crystal; system; theory; remark; result
O vacancy with 2 H added, near the interface between amorphous SiO₂ and the amorphous InGaZnO₄ beneath it (model 2); z = 1.3 Å into amorphous InGaZnO₄, with z = 0 at interface 2; HSE06; "one site in one model; the passivant doesn't stay bonded at the defect"; total spin magnetic moment (q = +4) 0.00 Bohr magnetons
single Ag atom adsorbed on a suspended h-BN monolayer; -; HSE06; such sites, shapes and spins missed their lab check; "overall spin moment when the charge is +1 0.0 Bohr magnetons; minimum Ag–N distance for defect charge +1 2.59 Å; Bader (QTAIM) charge of the Ag atom, q = +1 0.75 e; overall spin moment when the charge is 0 1 Bohr magnetons; minimum Ag–B distance for defect charge 0 3.95 Å; Bader (QTAIM) charge of the Ag atom, q = 0 0.02 e"
a vacancy of Mo beside O on S's site in free-standing monolayer 2H-MoS2; -; HSE06; "the spin is unsure; such sites, shapes and spins missed their lab check"; overall spin moment when the charge is +1 3 Bohr magnetons
oxygen vacancy near the a-HfO₂/a-InGa₃Zn₂O₈ interface; z = 0.1 Å into a-HfO₂ (z = 0 at interface 2), bonding neighbors: 2 Hf, 1 In, 1 Zn; HSE06; "one site in one model; the defect moves or rebonds away from this site"; "total spin magnetic moment (q = +2) 0.00 Bohr magnetons; shortest Zn-In distance across the vacancy in charge state +2 2.86 Å"
free-standing GaSe monolayer with F at the Se site; -; HSE06; such sites, shapes and spins missed their lab check; "overall spin moment when the charge is +1 0.0 Bohr magnetons; minimum F–Ga distance for defect charge +1 2.03 Å; Bader (QTAIM) charge of the F atom, q = +1 -0.81 e; overall spin moment when the charge is 0 1 Bohr magnetons; minimum F–Ga distance for defect charge 0 1.98 Å; Bader (QTAIM) charge of the F atom, q = 0 -0.82 e"
Ne/1H-WS₂ (one Ne atom, free-standing monolayer, one top-side V_S); at the top of the permeation barrier; HSE06-D3(BJ) on r²SCAN+rVV10 geometries; -; "total magnetic moment μ_tot (spin contribution) 2 Bohr magnetons; size of the largest atomic moment that opposes the main one (in its PAW sphere) 0.15 μB; size of the largest atomic moment (in its PAW sphere) 0.70 μB; theoretical HOMO–LUMO gap at the Γ point in a periodic sheet of 80 atoms 0.84 eV"
interstitial O near the interface of amorphous Al2O3 on amorphous InGaZnO4; 0.8 Å into the amorphous InGaZnO4 from interface 1, bonded to 1 O at charge +2, bonded to 1 Al + 1 Ga + 1 Zn at charge -2; HSE06; one site in one model; "total spin magnetic moment (q = 0) 0.00 Bohr magnetons; closest-neighbor bond length of the O atom, to another O, charge state 0 1.432 Å; IAO atomic charge of O for the defect in charge state 0 -0.46 e"
Si vacancy (V_Si) near the interface of SiO₂ with the polar basal faces of 4H-SiC; C-coordinated site (CN = 4) in 4H-SiC, d = 3.8 Å from interface 2, (0001̄) C face in contact with SiO₂; HSE06; "one site in one model; the defect moves or rebonds away from this site"; "total spin magnetic moment (q = +1) 1 Bohr magnetons; d(C–C), shortest across the vacancy in the +1 charge state 1.57 Å; largest atomic Hirshfeld spin population, on C, charge state +1 0.48 Bohr magnetons"
oxygen vacancy near the a-Al₂O₃/a-InGa₃Zn₂O₈ interface; mixed Ga/Zn coordination (1 Ga, 2 Zn), 1.6 Å inside a-InGa₃Zn₂O₈ from interface 2; HSE06; one site in one model; "total spin magnetic moment (q = +2) 0.00 Bohr magnetons; shortest Ga-Zn distance across the vacancy in charge state +2 3.09 Å"
one H atom on free-standing pristine hexagonal bilayer SiO2; at its deepest site; r²SCAN+rVV10; -; total magnetic moment μ_tot (spin contribution) 1 Bohr magnetons
H_i near the interfaces of HfO₂ with a SiO₂ interlayer on Si(110); 1.7 Å into the amorphous HfO2 from interface 3, the second interface of SiO2 with HfO2, bonded to 1 O at charge +1, bonded to 2 Hf at charge -1; HSE06; one site in one model; "total spin magnetic moment (q = +1) 0.00 Bohr magnetons; shortest bond length of the H atom, to O, charge state +1 0.961 Å; IAO atomic charge of H for the defect in charge state +1 0.40 e"
O on Cl's site in free-standing monolayer ZrNCl (β); -; HSE06; such sites, shapes and spins missed their lab check; "overall spin moment when the charge is 0 1 Bohr magnetons; minimum O–Zr distance for defect charge 0 2.10 Å; Bader (QTAIM) charge of the O atom, q = 0 -1.33 e; overall spin moment when the charge is -1 0.0 Bohr magnetons; minimum O–Zr distance for defect charge -1 2.13 Å; Bader (QTAIM) charge of the O atom, q = -1 -1.33 e"
a Si dangling bond (backed by two Si and one Ge) near the interface of HfO2/SiO2 on Si0.5Ge0.5(001) strained to Si; 0.6 Å into the Si0.5Ge0.5 from interface 1, the upper (001) face of Si0.5Ge0.5 against SiO2; HSE06; one site in one model; "total spin magnetic moment (q = +1) 0.00 Bohr magnetons; shortest bond length of the Si atom, to Ge, charge state +1 2.336 Å; IAO atomic charge of Si for the defect in charge state +1 0.12 e"
a regular Si-Si bond with added O near the interface of nitrided SiO2 on Si(001); 1.2 Å into the Si from interface 1; HSE06; one site in one model; "total spin magnetic moment (q = 0) 0.00 Bohr magnetons; shortest bond length of the O atom, to Si, charge state 0 1.622 Å; IAO atomic charge of O for the defect in charge state 0 -0.91 e"
near-interface N vacancy in SiO₂/Si₃N₄; d = 6.2 Å from interface 2 into a-Si₃N₄, local coordination 3 × Si; HSE06; one site in one model; "total spin magnetic moment (q = -2) 1 Bohr magnetons; d(Si–Si), shortest across the vacancy in the -2 charge state 2.71 Å; largest atomic Hirshfeld spin population, on Si, charge state -2 0.42 Bohr magnetons"
near-interface V_O, SiO₂ on the polar faces of GaN; 4.8 Å deep in a-SiO₂ on N-face GaN (0001̄), interface 2, 2 Si neighbours; HSE06; one site in one model; "total spin magnetic moment (q = 0) 0.00 Bohr magnetons; d(Si–Si), shortest across the vacancy in the 0 charge state 2.39 Å"
4% biaxially tensile-strained free-standing ML 2H-WS₂ containing one Nb_W defect; -; HSE06; such sites, shapes and spins missed their lab check; "overall spin moment when the charge is +1 0.0 Bohr magnetons; minimum Nb–S distance for defect charge +1 2.48 Å; Bader (QTAIM) charge of the Nb atom, q = +1 1.74 e; overall spin moment when the charge is 0 1 Bohr magnetons; minimum Nb–S distance for defect charge 0 2.48 Å; Bader (QTAIM) charge of the Nb atom, q = 0 1.73 e"
Cl at the S site of a free-standing 2H-phase Janus WSSe monolayer; -; HSE06; such sites, shapes and spins missed their lab check; "overall spin moment when the charge is +1 0.0 Bohr magnetons; minimum Cl–W distance for defect charge +1 2.47 Å; Bader (QTAIM) charge of the Cl atom, q = +1 -0.54 e; overall spin moment when the charge is 0 1 Bohr magnetons; minimum Cl–W distance for defect charge 0 2.48 Å; Bader (QTAIM) charge of the Cl atom, q = 0 -0.56 e"
oxygen vacancy with incorporated nitrogen near the interface between amorphous HfO₂ and the amorphous In₂O₃ beneath it; z = 1.0 Å into amorphous HfO₂, with z = 0 at interface 1; HSE06; one site in one model; "total spin magnetic moment (q = +2) 1 Bohr magnetons; shortest bond length of the N atom, to O, charge state +2 1.325 Å; IAO atomic charge of N for the defect in charge state +2 -0.36 e; largest atomic Hirshfeld spin population, on N, charge state +2 0.51 Bohr magnetons"
nitrogen on the oxygen site with added hydrogen near the interface of a-HfO₂ on a-InGaZn₄O₇; z = 2.7 Å into amorphous InGaZn₄O₇, with z = 0 at interface 1; HSE06; one site in one model; total spin magnetic moment (q = 0) 0.00 Bohr magnetons
interstitial H near the interface of pseudomorphic Al0.5Ga0.5N on GaN(0001); 5.3 Å into the GaN from interface 1, the Ga face, (0001), of GaN against Al0.5Ga0.5N, bonded to 1 N at charge +1, bonded to 3 Ga at charge -1; HSE06; one site in one model; "total spin magnetic moment (q = -1) 0.00 Bohr magnetons; shortest bond length of the H atom, to Ga, charge state -1 1.834 Å; IAO atomic charge of H for the defect in charge state -1 -0.25 e"
As3≡Ga• dangling bond near the Al₂O₃/In₀.₅Ga₀.₅As(110) interface; d = 0.8 Å from interface 2 into In₀.₅Ga₀.₅As, lower In₀.₅Ga₀.₅As(110)/Al₂O₃ interface; HSE06; one site in one model; "total spin magnetic moment (q = 0) 1 Bohr magnetons; shortest bond length of the Ga atom, to As, charge state 0 2.503 Å; IAO atomic charge of Ga for the defect in charge state 0 0.01 e; largest atomic Hirshfeld spin population, on Ga, charge state 0 0.40 Bohr magnetons"
Ga_Sn in free-standing monolayer 1T-SnS₂; -; HSE06; such sites, shapes and spins missed their lab check; "overall spin moment when the charge is +2 1 Bohr magnetons; minimum Ga–S distance for defect charge +2 2.24 Å; Bader (QTAIM) charge of the Ga atom, q = +2 1.34 e; overall spin moment when the charge is +1 0.0 Bohr magnetons; minimum Ga–S distance for defect charge +1 2.27 Å; Bader (QTAIM) charge of the Ga atom, q = +1 1.34 e"
complex of one oxygen vacancy and 2 hydrogen atoms near the m-HfO₂(001)/a-SiO₂ interface; distance to interface 1 = 1.5 Å, in m-HfO₂; HSE06; "one site in one model; the passivant doesn't stay bonded at the defect; its depth differs with its charge"; "total spin magnetic moment (q = +3) 1 Bohr magnetons; largest atomic Hirshfeld spin population, on Hf, charge state +3 0.34 Bohr magnetons"